Simulation summary

formula; space group; system; functional; remark; result
W-Ni compound WNi₇; P6̄m2; -; HSE06; -; DOS within ~0.4 eV of EF 0.562 states/eV per atom
titanium tantalum nitride TiTaN; P3m1; -; HSE06; -; DOS within ~0.4 eV of EF 0.196 states/eV per atom
Ti3AuH3; Pm-3n; neutral Au vacancy, 28-atom cell; PBEsol; -; DOS within ~0.4 eV of EF 0.707 states/eV per atom
Nb-Pt-Pd compound NbPtPd₄; Cmmm; neutral niobium vacancy (VNb), 36 atoms per supercell; PBEsol; doubtful: the average over energy may be far from the value at the Fermi level itself, and can even change the other way; DOS within ~0.4 eV of EF 0.774 states/eV per atom
antiperovskite Ca₃TlN; -; -; MVS; -; DOS within ~0.4 eV of EF 0.585 states/eV per atom
Cu-Ti-Bi compound CuTi₂Bi₃; P4̄m2; neutral antisite copper on the bismuth sublattice (CuBi) (8-fold site), 24 atoms per supercell; LDA; -; DOS within ~0.4 eV of EF 0.873 states/eV per atom
hP12-tungsten diboride; P6₃/mmc; -; HISS; -; DOS within ~0.4 eV of EF 0.213 states/eV per atom
AuSn3Sb; P1; neutral O interstitial, 30-atom cell; HSE06; -; DOS within ~0.4 eV of EF 0.373 states/eV per atom
vanadium tungsten boride VWB₂; Amm2; -; PBEsol; -; DOS within ~0.4 eV of EF 0.420 states/eV per atom
Au-In-Sn-Bi compound Au₃InSnBi; R3; neutral tin vacancy (VSn), 24 atoms per supercell; HSE06; -; DOS within ~0.4 eV of EF 0.337 states/eV per atom
CrTiHfN3; Cm; Fe substituting for Ti (site 1 of 2), 1 in 6; r2SCAN; -; "DOS within ~0.4 eV of EF 0.342 states/eV per atom; electron spin polarization in an energy window around EF -9.84 %; net spin magnetization integrated over the cell 17.4 Bohr magnetons; highest spin moment of any atom 3.245 Bohr magnetons"
Ag-Cu-Al compound AgCu₃Al₁₂; Fmmm; substitutional iron impurity at the copper site (FeCu) (next to 4 Ag and 8 Al), 1-in-6 replacement; r2SCAN+rVV10; -; DOS within ~0.4 eV of EF 0.315 states/eV per atom
Sn₃AuTe₄; R3m; neutral Te on the Au site, supercell of 32 atoms; r2SCAN; -; DOS within ~0.4 eV of EF 0.275 states/eV per atom
Au-Ag-In compound AuAgIn; I4mm; substitutional magnesium impurity at the indium site (MgIn), 20% Mg substitution; r2SCAN; -; DOS within ~0.4 eV of EF 0.289 states/eV per atom
GeSiCSn; Pm; neutral Ge vacancy (next to 1 Si and 3 Sn), 32-atom cell; PBEsol; -; DOS within ~0.4 eV of EF 0.192 states/eV per atom
ordered Hf₀.₆₂₅Zr₀.₃₇₅N; P2/m; substitutional carbon impurity at the nitrogen site (CN) (site 1 of 4), 6.25% C substitution; LAK; -; DOS within ~0.4 eV of EF 0.276 states/eV per atom
TiNi2Te3; P21/m; -; LDA; -; DOS within ~0.4 eV of EF 0.810 states/eV per atom
Mg-La-Y compound Mg₃La₄Y; P4/mmm; -; PBEsol; -; DOS within ~0.4 eV of EF 1.179 states/eV per atom
Au-Ag-In compound Au₁₅AgIn₄; P4/mmm; -; r2SCAN; -; DOS within ~0.4 eV of EF 0.313 states/eV per atom
Co-Pd-Ni compound Co₂PdNi₅; R3m; substitutional platinum impurity at the nickel site (PtNi) (site 2 of 5), 20% Pt substitution; PBEsol; -; "DOS within ~0.4 eV of EF 1.311 states/eV per atom; electron spin polarization in an energy window around EF -61.57 %; net spin magnetization integrated over the cell 6.456 Bohr magnetons; highest spin moment of any atom 1.786 Bohr magnetons"
Ti-In compound Ti₅In₂; C2/m; substitutional cadmium impurity at the indium site (CdIn), 1-in-8 replacement; r2SCAN; -; DOS within ~0.4 eV of EF 1.046 states/eV per atom
dihafnium sulfide; P6₃/mmc; substitutional copper impurity at the hafnium site (CuHf), 1-in-16 replacement; OFR2; -; DOS within ~0.4 eV of EF 0.389 states/eV per atom
yttrium nickel telluride Y₂Ni₂Te; P6̄m2; -; HISS; -; DOS within ~0.4 eV of EF 0.596 states/eV per atom
anti-ThCr2Si2-type Gd₂BiO₂; -; -; vdW-DF-cx+U; -; "DOS within ~0.4 eV of EF 0.126 states/eV per atom; electron spin polarization in an energy window around EF -0.84 %; highest spin moment of any atom 6.851 Bohr magnetons"